Calculated properties

We ran DD-PBE0 on HSE06 geometries on F incorporated on the O sublattice next to C incorporated on the Al sublattice (FO–CAl) in corundum (aluminium oxide) (charge +3, spin 1/2, about C1 symmetry, nucleus: O with 4 Al at 1.87 to 2.06 Å, 2.43 Å from the atom with the most spin) (remark: the sign means little, as η is near 1) and found that its nuclear quadrupole coupling constant of ¹⁷O is 0.95 MHz.